DFT results

At the r2SCAN+rVV10 level, an isolated slab with 8 metal-atom layers built from bulk P42/nmc ZrO2 in the (100) orientation (indexed on a 3.6 × 3.6 × 5.2 Å cell, 2×1 cell, bare) (remark: not checked against measurements; the film left that phase as it relaxed, and what it became depends on the search) shows an effective coordination number in cation layer 1 from the surface, averaged over both faces of 5.6, an effective coordination number in cation layer 2 from the surface, averaged over both faces of 6.5, an effective coordination number in cation layer 3 from the surface, averaged over both faces of 6.3 and an effective coordination number in cation layer 4 from the surface, averaged over both faces of 6.4.
According to r2SCAN+rVV10, a vacuum-separated HfO2 (100) slab containing 6 cation layers and constructed from the monoclinic structure (space group P21/c) (with 3 H2O taken up on each face per 27 Å² cell) (remark: not checked against measurements; some molecules are loosely bound and turn easily; sensitive to the arrangement of H) has an effective coordination number (ECoN) of cation layer 1 from the higher-vacuum-level surface of 6.8, an effective coordination number (ECoN) of cation layer 2 from the higher-vacuum-level surface of 6.8, an effective coordination number (ECoN) of cation layer 3 from the higher-vacuum-level surface of 6.8, an effective coordination number (ECoN) of cation layer 4 from the higher-vacuum-level surface of 6.8, an effective coordination number (ECoN) of cation layer 5 from the higher-vacuum-level surface of 6.8 and an effective coordination number (ECoN) of cation layer 6 from the higher-vacuum-level surface of 6.8.